crystal & space group & case & functional & remark & result & measured \\
\hline
Zr2Ni & I4/mmm & (001) surface & r2SCAN meta-GGA & - & work function Φ 4.14 eV & - \\
Cs6RbS & C2/c & - & r2SCAN meta-GGA & - & formation energy from the elements -0.45 eV atom⁻¹ & - \\
orthorhombic Ca$_{3}$Au$_{2}$Bi$_{2}$ & #65 & gap: HSE06, wavelength: 248, period: 100, width: 30, height: 150 & PBEsol, with independent particles & - & n$_{film}$(248 nm) 1.35; extinction coefficient k of the film at 248 nm 1.98 & - \\
monoclinic Ag$_{2}$ZnSiS$_{4}$ (032) surface & #7 & - & r2SCAN+rVV10 & perhaps lowered by a distortion & γ$_{surf}$ 0.50 J m-2 & - \\
tetragonal LaRuSi & #129 & - & phonons alone in r2SCAN, at 300 K & - & electron mean free path λ at 300 K (r2SCAN, with any SOC correction) 3.1 nm; electron-phonon resistivity ρ$_{e}$-ph at T = 300 K 53.08 μΩ cm & - \\
hexagonal Th$_{3}$C$_{2}$Cl & #194 & - & the bands' velocities (r2SCAN, with PBEsol's spin-orbit correction) & - & intraband plasma energy at the r2SCAN level 2.89 eV & - \\
hexagonal Sr$_{3}$CrS$_{5}$ & #193 & - & r2SCAN, for the best-conducting or the mean polarisation & - & threshold energy for interband transitions to give ε″ = 1 (most conductive or averaged polarisation) 1.32 eV; energy of the first plasmon for the polarisation of highest conductivity or averaged over polarisations 1.77 eV & - \\
rhombohedral Al4C3 & R-3m & - & HSE06 hybrid DFT & - & κ$_{ph}$ at 300 K along the most thermally conductive direction, from the BTE at the HSE06 level 29.58 W/mK; HSE06 isotope effect P = κ$_{pure}$/κ$_{nat}$ − 1 on the lattice thermal conductivity at 300 K 0.2 % & - \\
MgHfO3 & R3c & - & r2SCAN meta-GGA & - & lattice contribution to the thermal conductivity at 300 K, maximized over direction (Boltzmann equation, r2SCAN functional) 13.55 W/mK & - \\
Na2ZnSiO4 & Pc & - & r2SCAN meta-GGA & - & mass density 3.39 g cm⁻³; energy relative to competing phases -19 meV atom⁻¹; cohesive energy E$_{c}$ 4.80 eV atom⁻¹ & density 3.4 g/cm³ (single crystal) \\
α-CaGe$_{2}$ & - & - & r2SCAN meta-GGA & - & formation energy from the elements -0.56 eV atom⁻¹ & - \\
MnPt & P4/mmm & - & r2SCAN meta-GGA & - & magnetic moment per atom 0.00 μB per atom & - \\
hexagonal Ni$_{2}$NbGa (11$\bar{2}$0) surface & #194 & - & r2SCAN meta-GGA & - & γ$_{surf}$ 2.32 J m-2 & - \\
half-Heusler MnCoSb & F-43m & - & r2SCAN meta-GGA & - & computed electronic band gap 0.00 eV & - \\
α-CuAlCl$_{4}$ (101) surface & - & - & r2SCAN+rVV10 & - & ionization potential 5.98 eV & - \\
tetragonal Lu$_{2}$BC$_{2}$ & #139 & - & r2SCAN meta-GGA & - & formation energy from the elements -0.58 eV atom⁻¹ & - \\
orthorhombic Cu$_{2}$HgSiTe$_{2}$Se$_{2}$ & #42 & temperature: 300 & Boltzmann equation in the hybrid HSE06 & - & average lattice thermal conductivity at 300 K (HSE06) 0.895 W/mK; lattice thermal conductivity along the least conductive direction at 300 K (BTE, HSE06) 0.73 W/mK; κ$_{L}$,max/κ$_{L}$,min at 300 K (HSE06, BTE) 1.35; mean frequency-normalised phonon linewidth at 300 K from HSE06 Boltzmann transport 4.71 %; coherence fraction κ$_{C}$/κ$_{L}$ at 300 K (HSE06, BTE) 11.56 % & - \\
rhombohedral Fe$_{6}$CoAl & #166 & - & r2SCAN, from the optical spectrum & - & Drude plasma energy ħω_p 4.84 eV & - \\
hexagonal Rh$_{2}$In$_{5}$ & #194 & - & rev-vdW-DF2 & - & magnetic moment per atom 0.00 μB per atom & - \\
rhombohedral Ta$_{2}$Fe$_{3}$Be & #166 & - & r2SCAN+DMFT at 600 K with a fixed double counting, paramagnetic, from the conductivity under 0.5 eV & - & plasma energy from the DMFT conductivity integrated up to 0.5 eV 4.58 eV & - \\
monoclinic Bi$_{3}$FeO$_{7}$ (001) surface & #4 & - & r2SCAN+U & - & γ$_{surf}$ 0.47 J m-2 & - \\
hexagonal YAlCO & #186 & - & PBEsol, with HSE06's band energies & - & p-type weighted mobility 76 cm²/Vs; μ$_{p}$ in the basal plane of a uniaxial (tetragonal, trigonal or hexagonal) crystal 55 cm²/Vs & - \\
orthorhombic ordered Hg$_{0.25}$Zn$_{0.75}$Te & #31 & - & DD-RSH-CAM with spin-orbit coupling & - & computed DD-RSH-CAM E$_{g}$(min. direct) − E$_{g}$(fundamental) 0.00 eV & - \\
SiS & Cmc21 & - & r2SCAN+rVV10 & - & κ$_{L}$ along a at 300 K (BTE, r2SCAN) 21.31 W/mK; κ$_{ph}$(300 K) parallel to b from the Peierls–Boltzmann equation at the r²SCAN level 1.37 W/mK; lattice thermal conductivity κ$_{L}$ in the c direction at 300 K from the phonon BTE with the r2SCAN functional 16.25 W/mK; phonon MFP at 50% of cumulative κ$_{L}$ at 300 K from the Boltzmann transport equation with r2SCAN 22.2 nm; mean κ$_{lat}$ at 300 K with no phonon–isotope scattering (r2SCAN phonon BTE) 13.14 W/mK; four-phonon scattering rate of heat-carrying phonons normalized to their total rate at 300 K (Boltzmann equation, r2SCAN functional) 22.0 % & - \\
monoclinic MgNi$_{3}$P$_{2}$ & #12 & - & r2SCAN, quasi-harmonic to first order & - & average linear CTE at 300 K (r2SCAN) 12.8 10⁻⁶/K; r2SCAN average linear TEC in the range 300–1000 K 13.9 10⁻⁶/K; thermodynamic Gruneisen parameter γ$_{th}$ at T = 300 K from the r2SCAN meta-GGA 1.98; r2SCAN thermal pressure coefficient at 300 K 5.89 MPa/K & - \\
rhombohedral BiSc$_{3}$(BO$_{3}$)$_{4}$ & #146 & - & r2SCAN meta-GGA & - & mass density 4.37 g cm⁻³; energy relative to competing phases 0 meV atom⁻¹; cohesive energy E$_{c}$ 6.61 eV atom⁻¹ & - \\
In2Se & P-3m1 & (0001) surface & r2SCAN+rVV10 & - & γ$_{surf}$ 0.43 J m-2 & - \\
tetragonal Pt$_{2}$MnAl & #139 & - & r2SCAN meta-GGA & - & middle principal plasma frequency normalised by the highest 1; solar-weighted absorptance of a planar surface 38 %; visible light transmittance of a film 10 nm thick 25 %; localised surface plasmon Q factor (−ε$_{1}$/ε$_{2}$) for 532 nm light 0.196; reflectivity at 532 nm 56 %; difference in reflectivity between polarization directions at a wavelength of 532 nm 8 points & - \\
Ce2Zr2O7 & Fd-3m & (211) surface & r2SCAN meta-GGA & - & work function Φ 3.47 eV & - \\
black orthorhombic CsPbI$_{3}$ & - & - & HSE06 hybrid DFT & - & computed electronic band gap 2.31 eV & - \\
monoclinic Pr$_{2}$CuSi$_{2}$ & #12 & - & r2SCAN meta-GGA & - & volume per atom 22.3 A^3/atom & - \\
tetragonal CdBeSi$_{2}$N$_{4}$ & #82 & - & r2SCAN meta-GGA & - & formation energy from the elements -0.90 eV atom⁻¹ & - \\